non-crystalline InGaZnO4 formed by cooling at 270 kelvin per picosecond, O atom (bonded to 1 In and 3 Zn; 3.00 Å from the defect) at an O vacancy holding two H (charge 0; as two H on metals; the missing O was bonded to 1 In, 1 Ga and 2 Zn; nearest metals Ga at 1.8 Å, Zn at 2.0 Å, In at 2.2 Å, Zn at 2.3 Å and In at 3.6 Å)
functional: r2SCAN meta-GGA
remark: not checked against measurements; a learned potential made the glass; with the core hole its sign may differ
initial-state O 1s core-level shift (CLS) from the mean O binding energy in the defect-free film: -0.19 eV
change in the atom's initial-state O 1s binding energy on introducing the defect: 0.01 eV

the aqueous cleavage of the Ge-O bond of GeF3-OGe(OH)3 (a cluster model of GeO2) by H3PO4, 3 further explicit waters, etchant at 1 mol/L, an alternative to the lowest path found, associative path
functional: ωB97M-V/SMD//B3LYP-D4
remark: this method missed its lab check; rough, as a constrained structure stands in for a saddle
Gibbs free energy barrier at 25 °C (largest rise from the reactants or any preceding minimum): 52.7 kJ/mol

bare Mo(110), O atom (in C8H10O2Ru; bonded to C, and to Mo of the surface) of reacted tricarbonyl(2,3-dimethylbutadiene)ruthenium (split into C8H10O2Ru (on Mo) and CO (on Mo)), coverage 0.89 per nm²
functional: RPBE ΔSCF on r2SCAN+rVV10 geometries
remark: not checked against measurements; other products may be lower
ΔBE(O 1s) vs. O bonded to C in Ru(dmbd)(CO)3(g) (adsorbate-free surface work function added): -3.79 eV

SiOCH model surface of methylated a-SiO2 (2.8 Si-CH3/nm², 1.4 OH/nm²), reaction Mo(C6H6)2 → Mo(C6H6)* + C6H6, 1.45 nm² cell
functional: optB88-vdW//r2SCAN+rVV10
remark: not checked against measurements; a structure isn't fully relaxed; one patch of a glass that a learned potential made; the slab may have a lower form
reaction energy from the separated reactants to the separated products: 1.97 eV

C in Fd-3m, vacancy of C, charge -2, spin 1, about C3v symmetry, nucleus: C with 3 C at 1.49 to 1.50 Å, with the most spin, mean of 3 alike
functional: DD-PBE0 on HSE06 geometries
¹³C Fermi contact term a: 133 MHz
anisotropic ¹³C HFC A_aniso (A∥ = A_iso + 2A_aniso): 27.5 MHz
local spin population from Voronoi analysis: 0.516 electrons

free-standing (110)-oriented film of polar orthorhombic HfO2 (Pmn21, 5 cation layers thick), indexed on a 3.4 × 5.1 × 3.8 Å cell, at -3% biaxial strain, bare
functional: one-shot HSE06 on r2SCAN+rVV10 orbitals and geometries
remark: not checked against measurements; the k-mesh can miss a band edge
EA (bulk band edge, mean of both faces): 2.30 eV

aqueous conversion of [Y(C6H5O7)(H2O)5] (dodecahedral, singlet, ligand bound by 1 alcohol OH and 2 carboxyl O, protonated at coordinated alcohol O) to [Y(C6H5O7)(H2O)4] (capped trigonal prismatic, singlet, ligand bound by 1 alcohol OH and 2 carboxyl O, protonated at coordinated alcohol O), balanced by liquid water; ligand, in any protonation state: citrate
functional: LC-ωPBE-D3(BJ)/SMD//B3LYP-D4 with no outer waters
remark: not checked against measurements
ΔG° at 25 °C: 8.0 kJ/mol

loss of one F atom from adsorbed SiHF3 to the surface, forming SiHF2* and F*, on Si-terminated WSi2(112) in the tetragonal phase
functional: r2SCAN+rVV10//rev-vdW-DF2
remark: the same calculation in rev-vdW-DF2 missed its lab check
activation energy from the adsorbed reactant: 0.79 eV
apparent activation energy relative to the gas-phase reactant: 0.53 eV

gaseous Nb(OH)4, name: tetrahydroxoniobium
functional: r2SCAN-D4//ωB97X-D3(BJ)
remark: not checked against measurements
ionisation energy (vertical): 6.69 eV
adiabatic ionization energy (AIE): 5.69 eV
adiabatic electron affinity (AEA): 0.26 eV
vertical electron detachment energy of the anion: 0.94 eV

gas-phase dissociative ionization e⁻ + SbCl2(SMe) → SbCl2⁺ + SMe + 2 e⁻
functional: PBE0-D3(BJ)//ωB97X-D3(BJ)
remark: not checked against measurements
thermochemical threshold at 0 K: 10.84 eV

SiHF3(ads) on CoSi(100) with Co/Si termination
functional: r2SCAN+rVV10//rev-vdW-DF2
remark: the same calculation in rev-vdW-DF2 missed its lab check; the slab's lower magnetic state isn't used
adsorption energy (negative values indicate binding): -1.43 eV
formation energy relative to HF(g), SiH4(g) and H2(g): -5.59 eV

a-In-Zn-O (In:Zn = 1:5) containing an H_i defect, 150-atom sample no. 4, Fermi level at the conduction band minimum, against ½H2
functional: r2SCAN meta-GGA
remark: a learned potential made the glass; not checked against measurements; the trap may ionise in a larger cell; includes a lasting rearrangement of the glass
formation energy of a hydroxyl with two nearby trapped electrons at the most stable site in charge state -1: 0.63 eV